First-principles data

one Si atom replacing C in the vicinity of the SiO2/4H-SiC(1-100) interface, in 4H-SiC, 5.6 Å from interface 1, site coordinated by 4 Si by HSE (remark: one site in one model) -> M_tot (spin) for charge state +1 1 μB, d(Si–Si), shortest bond of the Si atom, q = +1 2.149 Å, IAO partial charge on Si (charge state +1) -0.11 e, largest local magnetic moment by Hirshfeld analysis, on Si, charge state +1 0.24 μB